Simulation summary

At the PET-OMAD-S (machine-learned potential) level, monoclinic CdPb2Se4Sn (P2/m) shows a lowest q = 0 optical phonon frequency ν_opt (minus sign if imaginary) of 31.37 cm-1.
According to PET-OMAD-S+D3(BJ) (machine-learned potential), rhombohedral ordered In0.75Ga0.25Se (R3m) has a lowest q = 0 optical phonon frequency ν_opt (minus sign if imaginary) of 22.87 cm-1.
At the MACE-MPA-0+D3(BJ) (machine-learned potential) level, wolframite-type nickel molybdate (under biaxial strain of -1% in the (001) plane) (remark: not the ground state) shows a lowest q = 0 optical phonon frequency ν_opt (minus sign if imaginary) of 99.24 cm-1.
At the DFT-PBEsol level, orthorhombic CdSb2Sr2 (Cmc2_1) (+1% [001] uniaxial strain) shows a lowest q = 0 optical phonon frequency ν_opt (minus sign if imaginary) of 50.87 cm-1.
According to DFT-HSE06, trigonal ordered LuIn1.5Ga1.5N4 (P3m1) has a lowest q = 0 optical phonon frequency ν_opt (minus sign if imaginary) of 33.98 cm-1.
According to DFT-PBEsol, Zr2V3Cr (R-3m) has a lowest q = 0 optical phonon frequency ν_opt (minus sign if imaginary) of 164.7 cm-1.
At the DFT-PBEsol level, Al2BAs3 (P3m1) (at 4.5 GPa) shows a lowest q = 0 optical phonon frequency ν_opt (minus sign if imaginary) of 54.51 cm-1, a κl,avg (300 K) of 30.30 W/(m K), a phonon thermal conductivity κph in the plane normal to c at 300 K of 33.94 W/(m K) and an average lattice thermal conductivity of the isotopically pure crystal at 300 K of 30.50 W/(m K).
According to PET-OMat-S (machine-learned potential), tetragonal ordered InAs0.8Sb0.2 (I-4m2) has a lowest q = 0 optical phonon frequency ν_opt (minus sign if imaginary) of 36.83 cm-1, a κl,avg (300 K) of 9.695 W/(m K), a phonon thermal conductivity κph in the plane normal to c at 300 K of 10.96 W/(m K) and an average lattice thermal conductivity of the isotopically pure crystal at 300 K of 9.711 W/(m K).
At the SevenNet-0 (machine-learned potential) level, spinel MgO4V2 (Fd-3m) (-1.6% [001] uniaxial strain) (remark: not the ground state) shows a lowest q = 0 optical phonon frequency ν_opt (minus sign if imaginary) of 38.22 cm-1.
At the DFT (LDA) level, hexagonal BrHIY (P6_3mc) (pressure: 1 GPa) shows a lowest q = 0 optical phonon frequency ν_opt (minus sign if imaginary) of 27.07 cm-1.
According to optPBE-vdW, rhombohedral AgLaO2 (R-3m) has a lowest q = 0 optical phonon frequency ν_opt (minus sign if imaginary) of 81.45 cm-1.
At the rVV10 level, monoclinic ordered CaI0.5Cl1.5 (Cm) shows a lowest q = 0 optical phonon frequency ν_opt (minus sign if imaginary) of 23.16 cm-1.
According to DFT-PBEsol, rhombohedral ordered In0.25Ga0.75P0.25As0.75 (R3m) has a lowest q = 0 optical phonon frequency ν_opt (minus sign if imaginary) of 40.65 cm-1.
According to DFT-PBEsol, rhombohedral ordered Cd0.5Zn0.5S (R3m) (shear strain of +4.5% between the [0001] and [11-20] directions) has a lowest q = 0 optical phonon frequency ν_opt (minus sign if imaginary) of 33.24 cm-1.
According to DFT-PBEsol, cubic CoFe7 (Im-3m) has a lowest q = 0 optical phonon frequency ν_opt (minus sign if imaginary) of 183.1 cm-1.
According to PET-OMat-S (machine-learned potential), orthorhombic AlSnV6 (Amm2) has a lowest q = 0 optical phonon frequency ν_opt (minus sign if imaginary) of 74.57 cm-1.
At the vdW-DF-cx level, MoAs (P-6m2) shows a lowest q = 0 optical phonon frequency ν_opt (minus sign if imaginary) of 282.7 cm-1.
According to SevenNet-0+D3(BJ) (machine-learned potential), tetragonal BaHfN2 (I-42d) has a lowest q = 0 optical phonon frequency ν_opt (minus sign if imaginary) of 79.02 cm-1.
At the DFT-PBEsol level, cubic AsBr3Sr3 (Pm-3m) shows a lowest q = 0 optical phonon frequency ν_opt (minus sign if imaginary) of 30.77 cm-1, a mean electronic dielectric constant ε∞ of 5.056, a κl,avg (300 K) of 1.868 W/(m K), an average lattice thermal conductivity of the isotopically pure crystal at 300 K of 1.875 W/(m K), a long-wavelength index of refraction (isotropic average) of 2.248 and a Δn (ne − no) of 0.000.
At the MACE-MPA-0 (machine-learned potential) level, triclinic La2LiO2S4Ta (P1) shows a lowest q = 0 optical phonon frequency ν_opt (minus sign if imaginary) of 61.55 cm-1.
At the PET-MAD-S 1.6 (machine-learned potential) level, tetragonal MgSrZn3 (I-4m2) shows a lowest q = 0 optical phonon frequency ν_opt (minus sign if imaginary) of 98.65 cm-1.
At the DFT-r2SCAN level, monoclinic magnesium metastannate (MgSnO3) (P2_1/m) (-2.4% axial strain along [010] at fixed cross-section) shows a lowest q = 0 optical phonon frequency ν_opt (minus sign if imaginary) of 94.54 cm-1.
According to GAM, rhombohedral ordered In0.4Ga0.2Al0.4Sb (R3m) (pressure: 1 GPa) has a lowest q = 0 optical phonon frequency ν_opt (minus sign if imaginary) of 25.76 cm-1.
According to DFT-PBEsol, rhombohedral AlLaN4Sc2 (R3m) has a lowest q = 0 optical phonon frequency ν_opt (minus sign if imaginary) of 45.90 cm-1.
At the DFT-PBEsol level, tetragonal AlScZn2 (P4/mmm) shows a lowest q = 0 optical phonon frequency ν_opt (minus sign if imaginary) of 118.0 cm-1, a ρph(300 K) in the ab plane of 15.94 micro-ohm cm, a phonon-limited resistivity along the c axis at 300 K of 12.57 micro-ohm cm, a total EPC strength λ of 0.449 and an electronic MFP λe (T = 300 K) of 6.567 nm.
According to PET-OMat-S+D3(BJ) (machine-learned potential), argutite (germanium dioxide) (shear strain of +2.25% between the [001] and [110] directions) has a lowest q = 0 optical phonon frequency ν_opt (minus sign if imaginary) of 111.0 cm-1.
According to DFT-r2SCAN, orthorhombic GaPTi2 (Cmcm) (lattice parameters set to Zr2GaP values) has a lowest q = 0 optical phonon frequency ν_opt (minus sign if imaginary) of 77.40 cm-1.
At the BEEF-vdW level, K2NiF4-type dicalcium silicate (under biaxial strain of +2% in the (100) plane) shows a lowest q = 0 optical phonon frequency ν_opt (minus sign if imaginary) of 174.6 cm-1.
At the DFT-PBEsol level, tetragonal CInLaTi2 (P4/mmm) shows a lowest q = 0 optical phonon frequency ν_opt (minus sign if imaginary) of -63.82 cm-1.
According to MACE-MPA-0 (machine-learned potential), orthorhombic cobalt monoboride (CoB) (Pnma) (under biaxial strain of -1.6% in the (001) plane) has a lowest q = 0 optical phonon frequency ν_opt (minus sign if imaginary) of 194.4 cm-1.
At the DFT (LDA) level, trigonal Cu2P2Zr (P-3m1) (+4.5% axial strain along [0001] at fixed cross-section) shows a lowest q = 0 optical phonon frequency ν_opt (minus sign if imaginary) of 105.8 cm-1.
According to PET-MAD-S 1.6 (machine-learned potential), tetragonal Ag2GaLuSe4 (I-4) has a lowest q = 0 optical phonon frequency ν_opt (minus sign if imaginary) of 21.67 cm-1.